Calculations on W on Ga's site in zinc-blende GaP (space group F-43m) (charge -1, no free-carrier scattering, 1e20 defects/cm³) with PBEsol (partly with r²SCAN force constants) + T-matrix and Boltzmann transport (remark: the same calculation in r2SCAN missed its lab check on dopants that give free carriers; the defect's scattering is probably a little low; from a small supercell, whose images affect the defect strongly) yield a lattice thermal conductivity at 300 K (with only the defect's force-constant change) of 65.4 W/(m K).